Formula  System  Theory  Remark  Result
single N atom inserted into amorphous Ru72B28  in one cell, at the highest saddle of the easiest endless path, with nearby atoms Ru 1.90, Ru 1.92, Ru 2.00, Ru 2.03, B 2.05 Å away, without zero-point energy  PBEsol on rescaled r²SCAN geometries  not checked against measurements; for H in metallic glasses such barriers are mostly above the measured ones; a learned potential made the glass  activation energy Qp for permeation from gaseous N2 on a per-atom basis 1.54 eV
single N atom inserted into amorphous TiN  one supercell, rate-limiting saddle of the lowest-barrier percolating path, N at 1.72 Å and Ti at 1.92, 2.04 and 2.14 Å nearby, without ZPE  r²SCAN  not checked against measurements; exchange with the host's own atoms wasn't searched, and may be easier; for H in metallic glasses such barriers are mostly above the measured ones; a learned potential made the glass  activation energy Qp for permeation from gaseous N2 on a per-atom basis 0.95 eV
single S atom inserted into amorphous Ta2N  in one cell, at the highest saddle of the easiest endless path, with nearby atoms Ta 2.35, Ta 2.40, Ta 2.41, Ta 2.44, Ta 2.60, N 2.68, Ta 2.68 Å away, without zero-point energy  PBEsol on rescaled r²SCAN geometries  not checked against measurements; an unconverged hop may be higher; for H in metallic glasses such barriers are mostly above the measured ones; a learned potential made the glass  energy barrier to permeation per permeating atom measured from gas-phase S2 (S = 1) 0.67 eV
single H atom inserted into amorphous Ru80P20  in one cell, at the highest saddle of the easiest endless path, with nearby atoms Ru 1.74, Ru 1.76, Ru 1.83, Ru 2.10, Ru 2.21 Å away, without zero-point energy  RPBE on rescaled r²SCAN geometries  the same calculation in r2SCAN missed its lab check on diffusion barriers; for H in metallic glasses such barriers are mostly above the measured ones; a learned potential made the glass  activation energy Qp for permeation from gaseous H2 on a per-atom basis 0.76 eV; diffusion activation energy 0.60 eV